## AlInPd3Pt3 (C2/m)
SCAN+rVV10 results
DOS near EF (about ±0.4 eV): 0.673 states/eV per atom
energy of mixing ΔE_mix (reference states: Pd6AlIn and Pt6AlIn, both in space group Fm-3m): -6.497 meV/atom

## TiMoAl6 (P4/mmm), neutral N interstitial, 32-atom cell
DFT-PBEsol results
DOS near EF (about ±0.4 eV): 0.376 states/eV per atom

## Mo3Si2V3 (R32), point defect Al_{Si}, 1 out of 8
r2SCAN+D3(BJ) results
DOS near EF (about ±0.4 eV): 0.500 states/eV per atom

## C3N2Zr8 (C2/m), point defect P_{C} (site 2 of 2), 1 out of 6
DFT-PBEsol results
DOS near EF (about ±0.4 eV): 0.444 states/eV per atom

## N4Nb2TaTi (P4mm), point defect V_{N}^0 (next to 1 Nb, 1 Ta and 4 Ti), 32-atom host supercell
v2-sregTM results
DOS near EF (about ±0.4 eV): 0.461 states/eV per atom

## CoRhRu (I4mm)
hybrid DFT (HSE06) results
remark: doubtful: the run may have ended in a false, metastable or unconverged electronic or spin state
DOS near EF (about ±0.4 eV): 0.666 states/eV per atom
spin polarization near the Fermi level: 16.84 %
largest atomic spin magnetic moment: 2.249 Bohr magnetons

## Al11LaMn (P-1), point defect Ni_{Al} (next to 10 Al), 1 out of 22
DFT-PBEsol results
DOS near EF (about ±0.4 eV): 0.454 states/eV per atom

## S3SiSr (Pm-3m)
hybrid DFT (HSE06) results
DOS near EF (about ±0.4 eV): 0.274 states/eV per atom

## N6Nb4VZr (R3), point defect Vac_{N}^0 (site 1 of 2), 48-atom host supercell
HISS results
DOS near EF (about ±0.4 eV): 0.227 states/eV per atom

## Al3GaGe2W3 (C2), point defect In_{Al} (next to 3 Ga, 2 Ge and 5 W), 1 out of 9
N12 results
DOS near EF (about ±0.4 eV): 0.354 states/eV per atom

## BiTeSe4 (P-1), Pb substituting for Bi, 1 in 6
r2SCAN+D3(BJ) results
DOS near EF (about ±0.4 eV): 0.436 states/eV per atom

## Mg2Rh5CoB2 (P4/mbm)
DFT (LDA) results
DOS near EF (about ±0.4 eV): 0.618 states/eV per atom
spin polarization near the Fermi level: -33.70 %
largest atomic spin magnetic moment: 1.910 Bohr magnetons

## NiAs-type aluminum arsenide (P63/mmc), point defect Li_{Al}, 1 out of 18
hybrid DFT (HSE06) results
remark: doubtful
DOS near EF (about ±0.4 eV): 0.261 states/eV per atom

## ordered W0.5Mo0.5C (Imm2), point defect Se_{C} (next to 4 Mo and 2 W), 1 out of 16
DFT (r2SCAN) results
DOS near EF (about ±0.4 eV): 0.171 states/eV per atom

## AgAl4Ni3 (P4/mmm), point defect V_{Ni}^0 (site 2 of 2), 32-atom host supercell
DFT (r2SCAN) results
DOS near EF (about ±0.4 eV): 0.333 states/eV per atom

## TaCuPt6 (P4/mmm)
DFT-PBEsol results
DOS near EF (about ±0.4 eV): 0.694 states/eV per atom

## AsCsPRu2 (Cmcm)
BEEF-vdW results
DOS near EF (about ±0.4 eV): 0.552 states/eV per atom
energy of mixing ΔE_mix (reference states: CsRu2As2 and CsRu2P2, both in space group I4/mmm): -3.623 meV/atom

## rutile-type ruthenium dioxide, point defect Mn_{Ru}, 1 out of 8
HSEsol results
remark: doubtful: the cells may be in different spin or electronic states, so their differences needn't come from the stated change
DOS near EF (about ±0.4 eV): 0.031 states/eV per atom
M_tot per cell: 1 Bohr magnetons

## CoNb3 (Pm-3n), point defect Ir_{Co}, 1 out of 8
mBEEF results
DOS near EF (about ±0.4 eV): 0.949 states/eV per atom

## Co4Ge2Hf3Si2 (C2/m), point defect Y_{Hf} (6-fold site), 1 out of 9
BEEF-vdW results
DOS near EF (about ±0.4 eV): 0.658 states/eV per atom

## CoGe2Hf2 (Cmmm), point defect Fe_{Co}, 1 out of 6
DFT-PBEsol results
remark: doubtful: it relaxed to a cell whose proportions differ from the given one's by over 8%
DOS near EF (about ±0.4 eV): 0.468 states/eV per atom
spin polarization near the Fermi level: 0.02 %
M_tot per cell: 0.519 Bohr magnetons
largest atomic spin magnetic moment: 0.500 Bohr magnetons

## Ba4Ir2O9 (P-3m1)
SOGGA results
DOS near EF (about ±0.4 eV): 0.493 states/eV per atom
spin polarization near the Fermi level: -5.69 %
largest atomic spin magnetic moment: 1.013 Bohr magnetons

## AlB2Ir5Mg2 (P4/mbm)
DFT-PBEsol results
DOS near EF (about ±0.4 eV): 0.308 states/eV per atom

## CrCo2Zn2 (I4/mmm), Ti substituting for Cr, 1 in 5
DFT-PBEsol results
DOS near EF (about ±0.4 eV): 0.741 states/eV per atom